formula & symmetry & method & result \\
\hline
Fr$_2$KGaCl$_6$ & Fm$\bar{3}$m & DFT-HSE06 & calculated least direct gap 4.89 eV; calculated band gap with spin-orbit coupling 4.86 eV; calculated least direct gap with spin-orbit coupling 4.86 eV \\
Cu$_2$MnTiS$_4$ & I$\bar{4}$2m & DFT-HSE06 & calculated least direct gap 1.93 eV \\
Na$_3$Np$_2$TcN$_6$ & C2/m & DFT-HSE06 & calculated least direct gap 0.98 eV \\
Ca$_4$VF$_{10}$ & C2/m & DFT-HSE06 & calculated least direct gap 3.86 eV \\
CaBiRuO$_6$ & P$\bar{3}$1c & DFT-r2SCAN & calculated least direct gap 0.91 eV; calculated band gap with spin-orbit coupling 0.80 eV \\
In4Sb2S9 & P-3c1 & DFT-HSE06 & calculated least direct gap 1.54 eV; calculated band gap with spin-orbit coupling 1.42 eV; calculated least direct gap with spin-orbit coupling 1.52 eV \\
C$_6$H$_{16}$Cl$_4$MnN$_2$ & P2$_1$/m & DFT-HSE06 & calculated least direct gap 6.00 eV \\
CH$_5$N$_5$O$_6$PbS & P$\bar{1}$ & DFT-HSE06 & calculated least direct gap 4.12 eV; calculated band gap with spin-orbit coupling 3.97 eV; calculated least direct gap with spin-orbit coupling 4.10 eV \\
Rb$_2$(N$_3$)I & P4/mbm & DFT-HSE06 & calculated least direct gap 5.45 eV; calculated band gap with spin-orbit coupling 5.11 eV; calculated least direct gap with spin-orbit coupling 5.11 eV \\
Li2CoAgH6 & P-3m1 & DFT-HSE06 & calculated least direct gap 3.22 eV; calculated band gap with spin-orbit coupling 2.38 eV \\
La$_6$Ge$_3$Se$_{14}$ & P3 & DFT-HSE06 & calculated least direct gap 1.91 eV; calculated band gap with spin-orbit coupling 1.77 eV \\
KPuCl5 & C2/c & DFT-HSE06 & calculated least direct gap 2.54 eV \\